Simulation summary

Task: estimate the r2SCAN+rVV10 result for a (100)-oriented surface of KNaSe (Pnma, no. 62).
Answer: IP 3.0 eV

Task: estimate the r2SCAN result for the (001) surface of RbGdPdO3 (C2/m).
Answer: IP 2.0 eV